First-principles data

Calculations on an O atom (bonded to 2 In and 1 Zn; 3.08 Å from the defect) at an O vacancy holding one H (charge +1; as H on metal; the missing O was bonded to 3 In and 1 Ga; nearest metals Ga at 1.8 Å, In at 2.2 Å, In at 2.5 Å, In at 2.8 Å and In at 3.6 Å) in amorphous InGaZnO_x (In/Ga/Zn molar ratio 10/1/1) with r²SCAN (remark: not checked against measurements; a learned potential made the glass; the structure isn't a minimum in HSE06; without the cell's charged background, about 0.2 eV higher per unit of positive charge; with the core hole its sign may differ) yield an O 1s binding energy shift without final-state effects, relative to the O average in the defect-free film of -0.01 eV and a defect-induced initial-state shift in the O 1s binding energy of the same atom of 0.12 eV.

Calculations on an O atom (bonded to 3 In and 1 Ga; 3.16 Å from the defect) at interstitial H (charge +1; as a hydroxyl; nearest metals Ga at 2.5 Å, In at 2.5 Å, Ga at 2.7 Å, In at 2.7 Å and Ga at 3.0 Å) in amorphous indium gallium oxide with an atomic In:Ga ratio of 3:1 with r²SCAN (remark: not checked against measurements; a learned potential made the glass; includes a lasting rearrangement of the glass; without the cell's charged background, about 0.2 eV higher per unit of positive charge; with the core hole its sign may differ) yield an O 1s binding energy shift without final-state effects, relative to the O average in the defect-free film of -0.04 eV and a defect-induced initial-state shift in the O 1s binding energy of the same atom of -0.02 eV.

With r²SCAN, we obtain for an O atom (bonded to 2 In and 1 Ga; 3.49 Å from the defect) at an O vacancy (charge +2; the missing O was bonded to 2 In and 1 Zn; nearest metals In at 2.3 Å, Zn at 2.6 Å, Zn at 2.8 Å, In at 2.9 Å and Zn at 3.2 Å) in amorphous InGaZnO_x (In/Ga/Zn molar ratio 2/1/2) (remark: not checked against measurements; a learned potential made the glass; without the cell's charged background, about 0.2 eV higher per unit of positive charge; with the core hole its sign may differ) an O 1s binding energy shift without final-state effects, relative to the O average in the defect-free film of 0.46 eV and a defect-induced initial-state shift in the O 1s binding energy of the same atom of 0.05 eV.

With r²SCAN, we obtain for an O atom (bonded to 3 In and 1 Zn; 2.69 Å from the defect) at interstitial H (charge +1; as a hydroxyl; nearest metals In at 2.6 Å, In at 2.6 Å, In at 2.7 Å, Zn at 2.8 Å and Zn at 2.9 Å) in amorphous In-Zn oxide (In:Zn = 2:1) (remark: not checked against measurements; a learned potential made the glass; without the cell's charged background, about 0.2 eV higher per unit of positive charge; with the core hole its sign may differ) an O 1s binding energy shift without final-state effects, relative to the O average in the defect-free film of 0.18 eV and a defect-induced initial-state shift in the O 1s binding energy of the same atom of -0.01 eV.

Calculations on an O atom (bonded to 4 Zn; 2.93 Å from the defect) at an O vacancy holding one H (charge +1; as H on metal; the missing O was bonded to 2 In and 2 Zn; nearest metals Zn at 1.9 Å, In at 2.2 Å, In at 2.4 Å, Zn at 2.7 Å and Zn at 3.6 Å) in amorphous indium zinc oxide with an atomic In:Zn ratio of 1:5 with r²SCAN (remark: not checked against measurements; a learned potential made the glass; without the cell's charged background, about 0.2 eV higher per unit of positive charge; with the core hole its sign may differ) yield an O 1s binding energy shift without final-state effects, relative to the O average in the defect-free film of 0.30 eV and a defect-induced initial-state shift in the O 1s binding energy of the same atom of -0.01 eV.

With r²SCAN, we obtain for an O atom (bonded to 2 In and 1 Ga; 3.20 Å from the defect) at an O vacancy holding one H (charge +1; as H on metal; the missing O was bonded to 4 In; nearest metals In at 2.2 Å, In at 2.2 Å, In at 2.4 Å, In at 2.6 Å and In at 3.6 Å) in amorphous indium gallium oxide with an atomic In:Ga ratio of 2:1 (remark: not checked against measurements; a learned potential made the glass; without the cell's charged background, about 0.2 eV higher per unit of positive charge; with the core hole its sign may differ) an O 1s binding energy shift without final-state effects, relative to the O average in the defect-free film of -0.41 eV and a defect-induced initial-state shift in the O 1s binding energy of the same atom of 0.14 eV.

With r²SCAN, we obtain for an O atom (bonded to 1 In and 2 Zn; to 2 In and 2 Zn without the defect; 3.64 Å from the defect) at an O vacancy holding one H (charge -1; as H on metal; the missing O was bonded to 3 In and 1 Zn; nearest metals Zn at 1.7 Å, In at 1.9 Å, In at 2.7 Å, Zn at 3.1 Å and In at 3.2 Å) in amorphous In-Ga-Zn oxide (In:Ga:Zn = 5:1:6) (remark: not checked against measurements; a learned potential made the glass; metals trap two of the electrons, and in HSE06 such forms are almost never as stable as charge +1; without the cell's charged background, about 0.2 eV higher per unit of positive charge; with the core hole its sign may differ) an O 1s binding energy shift without final-state effects, relative to the O average in the defect-free film of -0.81 eV and a defect-induced initial-state shift in the O 1s binding energy of the same atom of -0.54 eV.

Calculations on an O atom (bonded to 1 In, 1 Ga and 2 Zn; 3.16 Å from the defect) at an O vacancy with two H 3.6 and 3.9 Å away (charge +2; as one H on metal and a hydroxyl; the missing O was bonded to 1 In and 3 Zn; the metals nearest to the vacant site are Zn at 1.7 Å, Zn at 2.2 Å, Zn at 2.2 Å, In at 2.5 Å and Zn at 3.0 Å) in amorphous InGaZnO_x (In/Ga/Zn molar ratio 2/1/3) with r²SCAN (remark: not checked against measurements; a learned potential made the glass; without the cell's charged background, about 0.2 eV higher per unit of positive charge; with the core hole its sign may differ) yield an O 1s binding energy shift without final-state effects, relative to the O average in the defect-free film of 0.59 eV and a defect-induced initial-state shift in the O 1s binding energy of the same atom of 0.38 eV.

Calculations on an O atom (bonded to 2 Ga and 1 Zn; 3.11 Å from the defect) at an O vacancy holding one H (charge -1; as H on metal; the missing O was bonded to 1 In, 1 Ga and 1 Zn; nearest metals Ga at 1.6 Å, In at 1.9 Å, Zn at 1.9 Å, Ga at 3.2 Å and In at 3.5 Å) in amorphous InGaZnO₄ quenched at 3 K/ps with r²SCAN (remark: not checked against measurements; a learned potential made the glass; metals trap two of the electrons, and in HSE06 such forms are almost never as stable as charge +1; includes a lasting rearrangement of the glass; without the cell's charged background, about 0.2 eV higher per unit of positive charge; with the core hole its sign may differ) yield an O 1s binding energy shift without final-state effects, relative to the O average in the defect-free film of 0.07 eV and a defect-induced initial-state shift in the O 1s binding energy of the same atom of 0.03 eV.

With r²SCAN, we obtain for an O atom (bonded to 3 In and 1 Zn; 3.85 Å from the defect) at an O vacancy holding one H (charge +1; as H on metal; the missing O was bonded to 3 In; nearest metals In at 1.9 Å, In at 2.0 Å, In at 2.1 Å, Zn at 3.5 Å and In at 3.5 Å) in amorphous indium zinc oxide with an atomic In:Zn ratio of 5:1 (remark: not checked against measurements; a learned potential made the glass; without the cell's charged background, about 0.2 eV higher per unit of positive charge; with the core hole its sign may differ) an O 1s binding energy shift without final-state effects, relative to the O average in the defect-free film of -0.04 eV and a defect-induced initial-state shift in the O 1s binding energy of the same atom of -0.09 eV.

Calculations on an O atom (bonded to 2 In and 2 Ga; 2.53 Å from the defect) at an O vacancy holding one H (charge -1; as H on metal; the missing O was bonded to 2 In and 2 Ga; nearest metals Ga at 1.6 Å, Ga at 1.7 Å, In at 2.5 Å, In at 2.9 Å and In at 3.5 Å) in amorphous InGaZnO_x (In/Ga/Zn molar ratio 3/2/1) with r²SCAN (remark: not checked against measurements; a learned potential made the glass; metals trap two of the electrons, and in HSE06 such forms are almost never as stable as charge +1; includes a lasting rearrangement of the glass; without the cell's charged background, about 0.2 eV higher per unit of positive charge; with the core hole its sign may differ) yield an O 1s binding energy shift without final-state effects, relative to the O average in the defect-free film of 0.52 eV and a defect-induced initial-state shift in the O 1s binding energy of the same atom of 0.16 eV.

With r²SCAN, we obtain for an O atom (bonded to 4 In; 3.18 Å from the defect) at an O vacancy holding two H (charge +2; as one H on metal and a hydroxyl; the missing O was bonded to 3 In; nearest metals In at 2.1 Å, In at 2.1 Å, In at 2.2 Å, In at 3.0 Å and In at 3.5 Å) in amorphous InGaZnO_x (In/Ga/Zn molar ratio 4/1/1) (remark: not checked against measurements; a learned potential made the glass; the structure isn't a minimum in HSE06; without the cell's charged background, about 0.2 eV higher per unit of positive charge; with the core hole its sign may differ) an O 1s binding energy shift without final-state effects, relative to the O average in the defect-free film of 0.26 eV and a defect-induced initial-state shift in the O 1s binding energy of the same atom of 0.10 eV.